Simulation summary

LAK run on VMo3P4 in Pmm2 finished: density of states within about 0.2 eV of the Fermi level = 0.515 states/eV per atom
CHGNet 0.3.0 (machine-learned potential) run on rhombohedral Hf1 O4 V1 in R3̄m finished: lowest optical phonon at the zone centre (negative if imaginary) = -202.8 cm⁻¹
PBEsol run on GeTe, sheet, +0.5% biaxial strain in its plane finished: mean distance to the nearest neighbour = 2.695 Å, height between the outermost atoms = 3.022 Å, shortest distance from Te to its first shell of neighbours = 2.695 Å, longest distance from Te to its first shell of neighbours = 3.129 Å
LDA run on rhombohedral Bi2 Mg1 O6 Ti1 in R3, biaxially strained by -0.8% in the (0001) plane finished: energy relative to the unstrained cell = 1.779 meV/atom, mean in-plane stress, positive in tension = -2.682 GPa
SevenNet-l3i5 (machine-learned potential) run on wurtzite CuCl in P6₃mc, biaxially strained by +0.5% in the (0001) plane finished: energy relative to the unstrained cell = 0.195 meV/atom, mean in-plane stress, positive in tension = 0.320 GPa
PET-OMat-S+D3(BJ) (machine-learned potential) run on orthorhombic Mg1 O2 Zn1 in Pmc2₁, under uniaxial strain of +1% in the [100] direction finished: lowest optical phonon at the zone centre (negative if imaginary) = 98.55 cm⁻¹
PBE run on S1 Se3 Zr2, 2D sheet, in-plane ε_xx = ε_yy = +3% finished: hole mass (harmonic mean over directions) = 0.199 m_e
GFN1-xTB (tight binding) run on LiPd7 in Fm-3m finished: longitudinal speed of sound in a polycrystal = 3.913 km/s, transverse speed of sound in a polycrystal = 1.483 km/s, elastic Debye temperature = 201.5 K
PW91 run on tetragonal Hf1 O8 Zr3 in P4̄m2, under biaxial strain of +1.6% in the (001) plane, other dimensions fixed finished: energy relative to the unstrained cell = 10.14 meV/atom, mean in-plane stress, positive in tension = 8.525 GPa
MACE-MPA-0 (machine-learned potential) run on monoclinic Co1 Ge4 Ni1 Pd2 in Pm, biaxially strained by -0.5% in the (001) plane finished: energy relative to the unstrained cell = 0.406 meV/atom, mean in-plane stress, positive in tension = -0.877 GPa
PBEsol run on orthorhombic Ba2 P2 Pb1 in Cmc2₁, in the Ba₂PbAs₂ lattice finished: calculated smallest direct gap = 0.583 eV
PBEsol run on trigonal Ca1 P2 Zn2 in P3̄m1, under uniaxial strain of -2% in the [0001] direction finished: lowest optical phonon at the zone centre (negative if imaginary) = 93.22 cm⁻¹
LAK run on α-quartz GeO₂ (remark: doubtful) finished: hole mass (harmonic mean over directions) = 5.318 m_e
PBE+U run on orthorhombic Bi1 Mn2 O8 Sb3 in Ama2 finished: calculated gap between filled and empty bands at the mesh's k-points, which can be wider than the band gap (0 if under 0.1 eV) = 1.60 eV
PBEsol run on 4H-SiC finished: static permittivity = 10.6; vs experiment: static permittivity 9.76 (4H)
WC run on Zr4Ru2N in Fd-3m, at 4 GPa finished: calculated band gap = 0.00 eV
PBEsol run on orthorhombic Cl2 Cs1 K1 in Cmcm finished: volume = 34.6 Å³/atom
r²SCAN+D3(BJ) run on rhombohedral As1 I3 in R3̄ finished: calculated band gap = 2.36 eV; vs experiment: band gap 2.31 eV (90 K, indirect, optical absorption)
RPBE run on tetragonal B2 C1 Ni2 Y1 in I4/mmm finished: volume = 11.2 Å³/atom
PBE+D3(BJ) run on trigonal S4 Se4 Ta1 W3 in P3m1 finished: volume = 18.9 Å³/atom
LDA run on Ca2SbCl in P3m1 (remark: doubtful: it includes the strain energy of another functional's geometry) finished: energy of formation = -1.58 eV/atom
PBEsol run on trigonal Cd6 S5 Se1 in P3m1 finished: lattice constant a = 4.158 Å, lattice constant c = 20.32 Å, density = 4.986 g/cm³, mean distance to the nearest neighbour = 2.536 Å
PBEsol run on tetragonal O6 Pb1 Sn2 Zr1 in P4/mmm finished: hole mass (harmonic mean over directions) = 0.458 m_e
PBEsol run on hexagonal Ba1 C1 F2 O3 Zn1 in P6₃/m, under biaxial strain of +3% in the (101̄0) plane, other dimensions fixed finished: mean electron mass = 0.53 m_e